Computed values

| crystal | case | theory | remark | transition level above valence band of 4H-SiC (+1/0) [eV] |
|---|---|---|---|---|
| Si-on-C substitutional center near the interface of SiO₂ with the polar basal planes of 4H-SiC | 6.4 Å into the 4H-SiC from interface 1, the Si face, (0001), of 4H-SiC against SiO2, at a site bonded to 4 Si | TASK | one site in one model; the same calculation in HSE06 missed its lab check | 0.10 |